Computed values

When an O atom (bonded to 1 In, 2 Ga and 1 Zn; 3.46 Å from the defect) at an O vacancy (charge 0; the missing O was bonded to 1 In and 2 Ga; nearest metals In at 1.7 Å, Ga at 1.8 Å, Ga at 2.6 Å, Ga at 3.1 Å and In at 3.8 Å) in amorphous In-Ga-Zn oxide (In:Ga:Zn = 3:2:1) is calculated with HSE06 on r2SCAN geometries (remark: such values missed their lab check; a learned potential made the glass), the quadrupole coupling C_Q of ¹⁷O is -2.20 MHz.

We ran ωB97X-D3(BJ) on the product complex of the gas-phase ligand exchange Al(N(CH3)2)3 + Si2H6 → AlH(N(CH3)2)2 + CH3N(CH3)SiH2SiH3 (singlet) and found that its entropy at 298 K and 1 bar relative to the separated reactants is -179.3 J/(mol K) and its total Hirshfeld charge on the first reactant's atoms is 0.08 e.

When a C atom (bonded to H and 2 C) of intact adsorbed Pt(MeCp)Me3 on Ru(0001)-(2×2) with 0.25 ML of O in hcp sites (θ = 0.99 nm⁻²) is calculated with r2SCAN on r2SCAN+rVV10 geometries (remark: partly dissociated, with a bond stretched by over 18%), the Bader charge of C (ground state) is 0.04 e and the adsorbate's gain of Bader electrons with the core hole (which overstates the charge transfer) is 0.84.

When a shorted capacitor of polar (Pca21) Hf0.5Zr0.5O2 (001) between O-ended IrO2(100) electrodes (8 cation planes thick, ordered alloy, rutile IrO2 strained to fit the film, abrupt single-domain model, polarization counted from cubic fluorite, with 1/2 N added for each outermost cation at its top interface, polarized away from the top interface) is calculated with PBEsol with a finer k-mesh on r2SCAN+rVV10 geometries (remark: the same calculation in HSE06 missed its lab check; an electrode reconstructed), the electron barrier (interface that the polarization points away from) is 2.51 eV, the electron barrier (interface that the polarization points toward) is 1.24 eV, the hole barrier (interface that the polarization points away from) is 1.49 eV and the hole barrier (interface that the polarization points toward) is 2.76 eV.

We ran transition-state theory with Eckart tunneling on r2SCAN-D4//ωB97X-D3(BJ) on the homogeneous gas reaction of Ir(CH2CHCH2)(CO)2 with N2O yielding IrO(CH2CHCH2)(CO)2 and N2 by transfer of an oxygen atom (remark: the same calculation in ωB97M-V missed its lab check on rates; a far lower saddle may exist) and found that its log10 of the rate constant in cm³ molecule⁻¹ s⁻¹ (100 °C, high-pressure limit) is -36.4, its log10 of the rate constant in cm³ molecule⁻¹ s⁻¹ (200 °C, high-pressure limit) is -31.4, its log10 of the rate constant in cm³ molecule⁻¹ s⁻¹ (300 °C, high-pressure limit) is -28.1 and its log10 of the rate constant in cm³ molecule⁻¹ s⁻¹ (400 °C, high-pressure limit) is -25.8.

We ran r2SCAN meta-GGA on an O atom (bonded to 3 In and 1 Zn; 2.44 Å from the defect) at an O vacancy (charge 0; the missing O was bonded to 3 In and 1 Zn; nearest metals Zn at 1.6 Å, In at 2.1 Å, In at 2.3 Å, In at 2.8 Å and In at 2.9 Å) in a-InGaZnO (In:Ga:Zn = 5:1:6) (remark: such values missed their lab check; a learned potential made the glass) and found that its quadrupole coupling C_Q of ¹⁷O is 2.59 MHz and its field-gradient asymmetry η is 0.83.

When ZnO(10-10)-supported Ti_2 (clean surface, wurtzite phase) (putative global minimum, including any reaction with the surface) is calculated with GGA-PBEsol (remark: the same calculation in r2SCAN+rVV10 missed its lab check; may include a change of the surface itself; an atom lies within the surface; it reacts with the surface, and a lower structure may well be missing), the binding energy per atom against isolated adatoms (positive if bound) is -0.29 eV and the energy per atom relative to the bulk metal is -2.47 eV.

When rupture of the Si–O linkage of Si(OH)F2-OSiH3 (a molecular model of SiO2) on attack by HF together with H3PO4 in water (associative reaction path, 1 M etchant as a preformed complex, 3 added explicit waters) is calculated with PBE0-D3(BJ)/SMD//B3LYP-D4 (remark: this method missed its lab check), the Gibbs energy of the second transition state relative to the separated reactants (H transfer, 25 °C) is 38.5 kJ/mol and the Gibbs energy of the second intermediate relative to the separated reactants (adduct, 25 °C) is 38.5 kJ/mol.